Computed values

wurtzite Al0.83Sc0.17N containing 4.17 at.% yttrium relative to total cations, zero stress, one Al38Sc8Y2N48 special quasirandom structure (SQS) / r2SCAN (remark: the same calculation in r2SCAN+rVV10 missed its lab check) / ε∞,⊥: 4.72 / ε∞,∥: 4.88
bare copper(111), reaction HfCp(NMe2)3 → C11H22HfN3* + H* (by C-H scission; HfCp(NMe2)3 = (cyclopentadienyl)tris(dimethylamido)hafnium) at a full inhibitor layer of CF3COOH (bound by CF3COOH → C2O2F3* + ½ H2; 6.1 per nm²), less one molecule per cell,, 1.48 nm² surface unit cell, gas-phase pressure of 10 Pa / transition-state theory on r2SCAN+rVV10 (remark: not checked against measurements; an unconfirmed saddle; the inhibitors move aside, over an unknown barrier; with estimated vibrations) / log10 of the reactive sticking probability at 250 °C: -5.2
Ge dangling bond with two Ge and one O back bonds near the Ge(001)/GeO2 interface, 0.9 Å into the Ge from interface 1, total charge 0, reaction: Ge• + H2 → Ge-H + H / r2SCAN (remark: one path at one site in one model; the released atom ends up bonded, not free; not checked against measurements) / ΔE‡ (forward): 1.30 eV
bare Co(0001), MoCl5 adsorbed on a full inhibitor layer of (dimethylamino)trimethylsilane (bound by SiMe3(NMe2) → SiC5H14N* + ½ H2; 2.0 per nm²), less one molecule per cell,, 1.47 nm² cell, gas at 10 Pa / transition-state theory on r2SCAN+rVV10 (remark: not checked against measurements; with estimated vibrations) / log₁₀ of the equilibrium fractional surface coverage of the undissociated molecule at 400 °C, reactions excluded: 0.0
amorphous In-Ga-Zn oxide (In:Ga:Zn = 4:2:3), O atom (bonded to 2 In and 2 Zn; 3.18 Å from the defect) at an O vacancy (charge 0; the missing O was bonded to 1 In, 1 Ga and 2 Zn; nearest metals Ga at 1.7 Å, Zn at 1.9 Å, Zn at 2.0 Å, In at 2.9 Å and Ga at 3.2 Å) / r2SCAN (remark: not checked against measurements; a learned potential made the glass; with the core hole its sign may differ) / initial-state O 1s binding energy relative to the average for oxygen in the defect-free film: 0.15 eV / initial-state chemical shift of the O 1s XPS binding energy from the same atom's defect-free value: -0.04 eV
aqueous conversion of [Co(C6H5N3)(H2O)5]³⁺ (octahedral, singlet, ligand bound by 1 ring N, protonated at ring N) to [Co(C6H5N3)(H2O)5]³⁺ (octahedral, quintet, ligand bound by 1 ring N, protonated at ring N), ligand, in any protonation state: benzotriazole / ωB97M-V/SMD//B3LYP-D4 with 12 explicit outer waters and a learned potential's vibrations (remark: not checked against measurements; unsure by about 10 kJ/mol) / standard Gibbs energy change at 25 °C: 52.0 kJ/mol
the gas-phase dissociation SnF2I → SnFI + F / r2SCAN-D4//ωB97X-D3(BJ) (remark: not checked against measurements) / bond dissociation energy D_0: 3.15 eV
aqueous equilibrium [TaO(OH)4(H2O)]⁻ + C2H2O4 ⇌ [Ta(C2O4)(OH)4]⁻ + 2 H2O, ligand, in any protonation state: oxalate / ωB97M-V/C-PCM//B3LYP-D4 with no outer waters (remark: not checked against measurements, and ωB97M-V/SMD's mean absolute error on binding constants is 8.1 log units) / common logarithm of the reaction equilibrium constant at 25 °C: 20.0
non-crystalline In–Ga–Zn oxide with [In]:[Ga]:[Zn] = 4:1:1, O atom (bonded to 2 In and 1 Ga at 1.82 to 2.08 Å), no defects, quench #2 / HSE06 on r2SCAN geometries (remark: such values missed their lab check; a learned potential made the glass) / ¹⁷O NMR quadrupolar coupling parameter C_Q: 4.05 MHz
wurtzite zinc oxide, V_O defect, net charge +2 e / r2SCAN (remark: such values missed their lab check, which had only other elements) / initial-state Zn 2p core-level binding-energy shift relative to the perfect crystal, averaged over 3 atoms 2.4 Å from the defect center: 1.92 eV / Zn 2p EB(defective) − EB(pristine) in the initial-state picture for an atom 2.5 Å from the defect centre: 1.69 eV / Zn 2p EB(defective) − EB(pristine) in the initial-state picture for an atom 3.2 Å from the defect centre: 0.80 eV
gas-phase dissociative ionization e⁻ + SiEt3 → SiEt2⁺ + C2H5 + 2 e⁻ / PBE0-D3(BJ)//ωB97X-D3(BJ) (remark: not checked against measurements) / thermochemical threshold Eth(0 K): 9.92 eV
N(O) substitutional point defect at the 180° domain wall with (010) wall plane in FE orthorhombic Pca2_1 HfO2, with the tetragonal pattern reversed and the polar layers in register, which is locally Pbca, at +1% biaxial strain across the polar axis, charge -1, defect at (0.25, 0.25, 0.25) of the non-polar parent's cell, 4-fold O site, one defect per 53 Å² of wall, wall moving with oxygen crossing the cation plane / PBEsol on r2SCAN+rVV10 geometries (remark: not checked against measurements; uncorrected for its images' field, which can attract the wall) / migration barrier for the domain-wall step through the defect, easier direction: 0.863 eV / harder-direction activation barrier for a domain-wall step across the defect: 0.871 eV / overall activation energy for the domain wall to cross the defect, easier direction: 0.925 eV / highest overall energy barrier for domain-wall motion past the defect in the harder direction: 0.936 eV
dissociation of IrH2Cl2⁻ into IrH2Cl⁻ and Cl in the gas phase / ωB97M-V//ωB97X-D3(BJ) (remark: not checked against measurements) / D(0 K): 3.83 eV
the gas-phase ion-pair formation e⁻ + BMe3 → BMe2⁺ + CH3⁻ + e⁻ / ωB97M-V//ωB97X-D3(BJ) (remark: not checked against measurements) / thermochemical threshold Eth(0 K): 10.30 eV
NaGe6As6 (C2/m), r2SCAN structure, axes b < c < a / HSE06 + Boltzmann transport with a constant mean free path (remark: the same calculation in r2SCAN missed its lab check; so anisotropic that a polycrystal's value can lie far from the mean) / single-band carrier concentration at 295 K from the absolute value of the mean RH: 0.584 ×10²² cm⁻³ / Hall mobility per nm of mean free path at 295 K: 2.91 cm²/Vs
gaseous Al(Me-amd)Cl2, 10 Pa in 100 Pa of N2, Me-amd: N,N'-dimethylacetamidinate / unimolecular rate theory on ωB97M(2)//PBE0-D3(BJ) (remark: the same calculation in ωB97M-V missed its lab check on main-group rates) / log10 of an upper bound on the summed rates of all one-step unimolecular decomposition channels in s⁻¹ at 100 °C: -22.9 / log10 of an upper bound on the summed rates of all one-step unimolecular decomposition channels in s⁻¹ at 200 °C: -15.1 / log10 of an upper bound on the summed rates of all one-step unimolecular decomposition channels in s⁻¹ at 300 °C: -10.1 / log10 of an upper bound on the summed rates of all one-step unimolecular decomposition channels in s⁻¹ at 400 °C: -6.5 / lower bound on decomposition temperature T_dec, defined by a total one-step unimolecular rate of 0.01 s⁻¹: 590 °C